DFT results

r2SCAN+U run on Ba2CaCuNi2F14 in Cc finished: μ0M = 0.045 T
r2SCAN run on CaPdGa2 in #63 finished: imaginary part of the interband dielectric function at 0.5 eV = 49, imaginary part of the interband dielectric function at 0.75 eV = 36, imaginary part of the interband dielectric function at 1 eV = 27, imaginary part of the interband dielectric function at 1.25 eV = 23, imaginary part of the interband dielectric function at 1.5 eV = 18, imaginary part of the interband dielectric function at 2 eV = 14